PTeS in C2/m; PET-OMAD-S (machine-learned potential) (remark: without LO-TO splitting); highest Γ-point phonon frequency 479 1/cm
CuGePS in #160, sheared by +3.38% between the [1-100] and [11-20] axes; DFT-PBEsol (remark: without LO-TO splitting); highest Γ-point phonon frequency 395 1/cm
zinc blende CdSe, [110] axis strained uniaxially by +1.5%; hybrid DFT (HSE06) (remark: without LO-TO splitting); highest Γ-point phonon frequency 162 1/cm; vs observed: unstrained CdSe (zincblende, F-43m): zone-centre TO phonon 169 cm⁻¹ (300 K)
Zr2RuRh in #225; DFT-PBEsol (remark: without LO-TO splitting); highest Γ-point phonon frequency 207 1/cm
CrPt2Pd in P4/mmm; MACE-MPA-0 (machine-learned potential) (remark: without LO-TO splitting); highest Γ-point phonon frequency 203 1/cm
Li2Hg2PSb in #160; DFT (r2SCAN) (remark: without LO-TO splitting); highest Γ-point phonon frequency 294 1/cm
LiSr2AgO4 in #123; HSE03+SOC (remark: without LO-TO splitting); highest Γ-point phonon frequency 599 1/cm
Y3AsS2 in #164; DFT-PBEsol (remark: without LO-TO splitting); highest Γ-point phonon frequency 283 1/cm